CoPtAl$_{2}$ (space group P4/mmm) | MS2 | density of states within about 0.2 eV of the Fermi level 0.286 states/eV per atom | mean Fermi velocity 7.111 10⁵ m/s
Pb$_{3}$Si$_{3}$N$_{8}$ (space group R3) | PBE+D3 | formation energy 0.20 eV per atom
InAl2P2As (space group P3m1) | PW91 | volume 23.8 Å³ per atom
Ge$_{2}$V$_{2}$Te$_{5}$ (space group P$\bar{3}$m1), P$\bar{3}$m1 configuration, 43% heteroatomic pairs | PET-OMat-S (machine-learned potential) (remark: doubtful: it includes the strain energy of another functional's geometry) | energy relative to the P-3m1 order with 29% unlike pairs -22.19 meV/atom
CsCuCoF$_{6}$ (space group Imma) | DFT (r2SCAN) | magnetic moment 0.56 μB per atom
Pt3Cd (space group Pm-3m) | DFT (PBEsol) | volume 15.7 Å³ per atom
Hf$_{2}$ZrS$_{6}$ (space group C2/m), (001) plane strained biaxially by +0.5% | DFT (LDA) | hole mass (harmonic mean over directions) 0.616 m_e
TiTa$_{3}$Nb$_{2}$C$_{3}$ (space group Cm) | DFT (r2SCAN) | shortest distance from Ta to its first shell of neighbours 2.156 Å | longest distance from Ta to its first shell of neighbours 2.202 Å
aluminum phosphide (AlP) (space group P6$_{3}$/mmc) | GFN1-xTB (tight binding) | volume 21.0 Å³ per atom
rutile (titanium dioxide), (110) plane strained biaxially by -1.2% | rigid-ion Morse (force field) | energy relative to the unstrained cell 5.064 meV/atom | mean in-plane stress, positive in tension -6.602 GPa
InGa$_{2}$N$_{3}$ (space group R3) | DFT (PBEsol) | hole mass (harmonic mean over directions) 0.280 m_e
LiNbO3-type manganese metastannate, (0001) plane strained biaxially by +1% | DFT (PBEsol) (remark: doubtful) | density of states within about 0.2 eV of the Fermi level 0.086 states/eV per atom